Computed values

When substitutional N on an O site with added H near the amorphous HfO2/amorphous InGaZn4O7 interface (z = 6.7 Å into amorphous InGaZn4O7, with z = 0 at interface 1) is calculated with HISS (remark: one site in one model; shallow levels aren't counted; the passivant doesn't stay bonded at the defect; includes a wider rearrangement of the stack; a more oxidized form may be more stable; its depth differs with its charge), the stable charge state at the a-InGaZn4O7 VBM is 6 e.